{"compound": "CoNiSi4", "space_group": "P4/mmm", "system": "+2% biaxial strain in the (001) plane", "method": "GGA-PBEsol", "density of states within about 0.2 eV of the Fermi energy [states/eV per atom]": 0.175, "energy difference ΔE with respect to the unstrained lattice [meV/atom]": 6.479, "mean biaxial stress (tension positive) [GPa]": 4.124}
{"compound": "iridium platinum titanium silicide (IrPt₂TiSi₄)", "space_group": "Pm", "method": "GGA-PBE", "density of states within about 0.2 eV of the Fermi energy [states/eV per atom]": 0.360}